First-principles data

C (space group Fd-3m), As on C's site next to N on C's site, charge 0, Cs symmetry
functional: HSE06 at r2SCAN's lattice
remark: further local modes may be missing
average N–C bond length over 2 bonds to the defect N: 1.375 Å